First-principles data

Q: What does optPBE-vdW give for CrFe2Al (space group F-43m) (remark: doubtful)?
A: The volume per atom is 12.1 Å³/atom.

Task: estimate the MACE-MPA-0+D3(BJ) (machine-learned potential) result for hexagonal InKO2 (space group P63/mmc).
Answer: volume per atom 14.7 Å³/atom

Task: estimate the r²SCAN+SOC result for monoclinic GaInN3Y(0 0 1) surface (space group P21) (10.6 Å thin film).
Answer: E_vac − E_CBM 2.17 eV

Q: What does GGA-PBEsol give for tetragonal AuBaMg(1 0 1) surface (space group P4/nmm) (15.9 Å thin film)?
A: The electron work function is 3.37 eV.